Calculated properties

r2SCAN+U run on AcFePuO₆ [P312] finished: m_n* parallel to the (001) plane = 8.6 m0
r2SCAN run on ScAg₂Zn₉ [R3̄m] finished: real part of the dielectric constant at a wavelength of 633 nm = 3.7, ε_2 at 633 nm = 28
r2SCAN run on β-K2SO4-type caesium selenate [Pnma] finished: E_hull = 0.0 meV atom⁻¹, cohesive energy per atom = 3.74 eV/atom, density = 4.44 g cm⁻³ [experimental value: density = 4.4528 g/cm³ (293 K)]
r2SCAN run on Mg4Ag3Au2 [C2/m] finished: atomic volume = 17.7 Å³/atom
r2SCAN run on LaRe₂Si₂ [Imma] finished: DOS at the Fermi level = 0.31 per eV per atom
r2SCAN+U run on CoBO3 [P-1] finished: Néel point = 99 K, T_ord (mean field) = 139 K, paramagnetic Curie–Weiss temperature = -136 K, magnon energy bandwidth = 21 meV, maximum magnon velocity = 11 km/s, minimum spin-wave velocity = 3.8 km/s
r2SCAN run on CuTaS2 [P63mc] finished: wavelength of the reflectance dip = 400 nm, reflectivity at the bottom of the spectral dip = 31 %
r2SCAN run on NbV2Ga2 [P4/mbm] finished: average Bader volume of Nb = 17.5 Å3, average Bader volume of V = 12.0 Å3, average Bader volume of Ga = 16.9 Å3